Calculated properties

DFT-LDA predicts that ordered GaTe0.5S0.5 (space group P63mc) (+2.4% biaxial strain in the (0001) plane) has a strain energy per atom of 8.774 meV atom⁻¹ and an average in-plane normal stress (+ tensile, − compressive) of 2.315 GPa.

RPA@r²SCAN gives ordered Sc0.5In0.25Al0.25N (space group Cmmm) an E_form of -1.3 eV atom⁻¹.

DFT-LDA gives NiPtAu2 (space group P2/m) (remark: doubtful: it includes the strain energy of another functional's geometry) an energy of mixing ΔE_mix (reference states: PtAu and NiAu, both in space group R-3m) of -2.958 meV atom⁻¹.

DFT (PBEsol) gives MoCr7 (space group I4/mmm) a single-crystal elastic constant C33 of 511.1 GPa, a single-crystal elastic constant C44 of 102.3 GPa, a Poisson's ratio (Voigt–Reuss–Hill average) of 0.302, an aggregate compressional wave velocity VP of 7.405 km s⁻¹, a polycrystalline shear wave velocity of 3.943 km s⁻¹ and a Debye temperature ΘD from the average sound velocity of 577.4 K.

DFT (PBEsol) predicts that OsAlCl6 (space group R-3m) (remark: not the ground state) has an atomic volume of 33 Å³ per atom.

DFT-LDA gives LiY4Zn2Al (space group R-3m) (remark: doubtful: it includes the strain energy of another functional's geometry) an E_form of -0.2 eV atom⁻¹.

PET-OMat-S (machine-learned potential) gives CuInSn (space group F-43m) an isotropic shear modulus μ (Hill approximation) of 18.84 GPa, a Young's modulus E in the Hill approximation of 51.35 GPa, a single-crystal elastic constant C11 of 93.93 GPa, a single-crystal elastic constant C12 of 46.83 GPa, a single-crystal elastic constant C44 of 16.22 GPa and a Poisson's ratio (Voigt–Reuss–Hill average) of 0.363.

vdW-DF3-opt1 predicts that BaSr2Sb2 (space group P-3m1) has a lowest zone-center optical phonon frequency (negative if imaginary) of 72.16 cm-1.